aqueous-phase scission of the titanium–oxygen bond in Ti(OH)3-OTi(OH)3 (a molecular model for TiO2) by the HF2⁻ ion, 1 M etchant, 4 more waters treated explicitly, bond from the metal to the incoming group forms first / r²SCAN-D4/SMD//B3LYP-D4 (remark: this method missed its lab check; includes the metal's uptake of water; the metal may hold too few waters; forms with a further bridge, which can be much lower, were left out) / G_rel of the product complex (25 °C, reference: infinitely separated reactants) -35.1 kJ mol⁻¹
oxygen interstitial (O_i) in amorphous In-Zn oxide with In:Zn = 1:2 / DD-PBE0 (remark: a learned potential made the glass; not checked against measurements, and a related check on crystals missed) / standard deviation σ of the site-resolved (0/-2) charge-state transition levels referenced to the valence-band maximum 0.19 eV
amorphous InGaZnO4 cooled from the melt at 270 K/ps, O atom (bonded to 3 In and 1 Ga; 2.75 Å from the defect) at an O vacancy with one H 2.3 Å away (charge -1; as H on metal; the missing O was bonded to 2 In and 2 Zn; the metals nearest to the vacant site are Zn at 1.6 Å, In at 1.8 Å, Zn at 1.9 Å, In at 2.3 Å and Ga at 3.4 Å) / HSE06 on r²SCAN geometries (remark: such values missed their lab check; a learned potential made the glass; it may ionize in a larger cell; metals trap two of the electrons, and in HSE06 such forms are almost never as stable as charge +1) / ¹⁷O quadrupolar coupling constant C_Q 3.10 MHz
otherwise clean GaN(10-10) surface, reaction H2O(g) + C2H5* → OH* + C2H6(g) (exchange with a surface group; the molecule's H atom bonds to the surface group's C atom, and the rest of the molecule stays on the surface) at a surface Ga atom, adjacent N-H group, surface supercell of 1.32 nm² / rev-vdW-DF2//r²SCAN+rVV10 (remark: not checked against measurements) / E_rxn (separated products vs. separated reactants) -0.70 eV
gaseous CoFCl, name: chlorofluorocobalt / binary-encounter-Bethe (BEB) theory on G0W0 levels//ωB97X-D3(BJ) (remark: not checked against measurements) / maximum total ionisation cross section by electron impact 7.49 Å² / electron energy E_max at peak ionization cross section 100 eV
a shorted capacitor of wurtzite Al0.67Sc0.33N (0001) between Pt(111) electrodes, 8 cation planes thick, ordered alloy with zigzag chains of the rarer cation, fcc Pt strained to fit the film, single domain, with 1/3 F added for each outermost cation at its top interface, polarized away from the top interface, at the interface that the polarization points toward / r²SCAN+rVV10 (remark: not checked against measurements; an interface reacted) / d_int (last cation plane of the film to first plane of the electrode) 2.40 Å / rumpling of the electrode's first atomic plane 0.12 Å / total Bader charge in the interface-side half of the electrode slab -5.24 e/nm² / average Bader charge of the film's outermost N atoms -2.18 e / largest outward offset of the film's N from its terminal cation layer -0.44 Å
TaB2 in P6/mmm, No. 191, Be substitutional on B / PBEsol on r²SCAN geometries (remark: not checked against measurements) / heat of solution of beryllium (references: bulk Be and bulk B) -0.17 eV
gaseous GeBrI, name: bromoiodogermylene / G0W0@ωB97X-D3(BJ)//ωB97X-D3(BJ) (remark: not checked against measurements) / electron binding energy of occupied level 8, numbered downward from the highest with degenerate levels taken together 21.3 eV / electron binding energy of occupied level 9, numbered downward from the highest with degenerate levels taken together 24.2 eV
Mo(acac)3* → Mo(CH3C(O)CC(CH3)O)(acac)2* + H* step on molybdenum (110) bearing 24.0 adsorbed B atoms per nm², 1.75 nm² cell, acac: acetylacetonate / harmonic transition-state theory on rev-vdW-DF2 (remark: this method missed its lab check on clean surfaces' barriers; the search may have missed a lower arrangement of the layer; may be too fast, as any rise to the separated fragments isn't counted) / decadic logarithm of the forward rate coefficient in s⁻¹ at 200 °C 5.4 / decadic logarithm of the forward rate coefficient in s⁻¹ at 300 °C 6.8 / decadic logarithm of the forward rate coefficient in s⁻¹ at 400 °C 7.7 / log10 of the probability of reaction per surface impingement from the gas at 300 °C 0.0
the transition state of the gas-phase protolysis SiH(N(CH3)2)3 + HCl → SiCl(N(CH3)2)3 + H2, singlet path / ωB97X-D3(BJ) / length of the Si-H bond being cleaved 1.86 Å / Si-H Mayer bond order (breaking bond) 0.29 / length of the H-Cl bond being cleaved 1.85 Å / H-Cl Mayer bond order (breaking bond) 0.19 / incipient Si–Cl bond distance 2.77 Å / forming-bond Si-Cl Mayer BO 0.48
monoclinic HfO2 in P21/c, F on O's site next to Lu on Hf's site, in its lowest form at each charge / HSE (remark: not checked against measurements) / (+1/0) thermodynamic transition level above the valence band edge 0.24 eV / d(ET − EV)/dp, +1/0 level 0 meV/GPa / pressure coefficient of EC − ε(+1/0) 1 meV/GPa
Ga vacancy with added 3 H near the interface of SiO2 on the polar faces of GaN, SiO2/GaN interface 1, gallium-polar (0001) orientation of the GaN, 3.3 Å into the GaN / HSE (remark: one site in one model; this method missed its lab check) / Fermi contact coupling of 14N at the atom carrying the most spin, charge state +1 29.3 MHz